DFT results

When Ag₃Au₄Ge (I4/mmm) is calculated with r2SCAN, the states at the Fermi level per eV per atom of its element (Ag 4d) is 0.043, the states at the Fermi level per eV per atom of its element (Au 5d) is 0.085, the states at the Fermi level per eV per atom of its element (Ge 4s) is 0.062 and the states at the Fermi level per eV per atom of its element (Ge 4p) is 0.58. When KZn₄SbO₇ (P6₃mc) is calculated with r2SCAN, the field gradient Vzz (K) is 0.00 ×10²¹ V/m², the field gradient Vzz (Sb) is 0.66 ×10²¹ V/m², the field gradient's asymmetry (Sb) is 0.00, the quadrupole coupling size (Sb) is 8.67 MHz and the highest NQR line (Sb) is 2.60 MHz.